free pair of neutral iron and copper atoms, lowest state found, head-on (180° c.m. scattering), c.m. energies | scalar-relativistic CCSD(T) (remark: not checked against measurements) | classical turning point at 1 eV 1.798 angstrom | classical turning point at 3 eV 1.656 angstrom | classical turning point at 10 eV 1.434 angstrom | classical turning point at 30 eV 1.202 angstrom | classical turning point at 300 eV 0.727 angstrom | classical turning point at 1000 eV 0.525 angstrom
interstitial hydrogen in amorphous indium gallium zinc oxide (In:Ga:Zn = 10:1:1), structure 4, 177 atoms per cell, EF = EC, μ = ½E(H2) | r2SCAN (remark: a learned potential made the glass; the activation energy is too high, to judge by measurements) | sum of the lowest formation energy and the long-range migration barrier, charge +1 -0.21 eV
clean Mo(110) surface, bis(acetylacetonato)dioxomolybdenum adsorbed on a full inhibitor layer of acetylacetone (enol) (bound by Hacac → C5H7O2* + ½ H2; 3.3 per nm²), less one molecule per cell,, 1.54 nm² supercell, gas pressure 10 Pa | transition-state theory on optB88-vdW//r²SCAN+rVV10 (remark: not checked against measurements; the inhibitors move aside, over an unknown barrier; with estimated vibrations) | log10(equilibrium coverage) of the molecularly adsorbed species at 250 °C, as a fraction of sites and with reactions neglected 0.0
SiH2N(C(CH3)(NCH3))(CH3) adsorbed on Ru/Si-terminated CsCl-type RuSi(110) | RPBE//rev-vdW-DF2 (remark: the same calculation in rev-vdW-DF2 missed its lab check) | formation energy ΔEf with respect to gaseous CH4, NH3, SiH4 and H2 4.40 eV
clean W(110) surface, reaction Ru(dmbd)(CO)3 → C9H9O3Ru* + H* (by C-H scission; Ru(dmbd)(CO)3 = tricarbonyl(2,3-dimethylbutadiene)ruthenium), 1.13 nm² supercell, gas pressure 10 Pa | transition-state theory on r²SCAN+rVV10 (remark: this method missed its lab check on sticking probabilities; with estimated vibrations) | Arrhenius activation energy Ea with the adsorbed state as initial state, T = 250 °C 0.84 eV | log₁₀ of the Arrhenius prefactor for the surface reaction starting from the adsorbed state, in s⁻¹, at 250 °C 13.0 | log10 of the first-order rate constant for reaction of the adsorbed species, in s⁻¹, at 250 °C 4.9 | common logarithm of the rate coefficient for the reverse process (per second) at 250 °C 2.8 | log10 of the reactive sticking coefficient at 250 °C 0.0
amorphous 1:3:2 indium-gallium-zinc oxide, O atom (neighbours Ga at 1.92 Å (which has 4 O), Ga at 1.97 Å (4 O), In at 2.18 Å (5 O); 2.51 Å from the defect) at an O vacancy (charge +2; the missing O was bonded to 1 In and 2 Ga; nearest metals Ga at 2.3 Å, In at 2.3 Å, Ga at 2.8 Å, Ga at 3.2 Å and Ga at 3.2 Å) | LAK on r²SCAN geometries (remark: such values missed their lab check; a learned potential made the glass) | C_Q(¹⁷O) 5.93 MHz | asymmetry parameter η of the electric field gradient tensor 0.58
bare, unpassivated amorphous InGaZnO4, N atom (bonded to 2 C and Hf, and to Ga of the surface) of intact adsorbed HfCp(NMe2)3, surface coverage 0.86 nm⁻² | HSE06 ΔSCF on r²SCAN+rVV10 geometries (remark: not checked against measurements; one small patch, and a learned potential made the glass) | ΔBE(N 1s) vs. N bonded to 2 C and 1 Hf in HfCp(NMe2)3(g) 1.31 eV
Ge (germanium) (Fd-3m, #227), In substituting for Ge at an intrinsic stacking fault (ISF) on (111), q = -1 | r²SCAN (VASP) (remark: not checked against measurements) | segregation energy at the site closest to the fault plane (negative = bound) -0.035 eV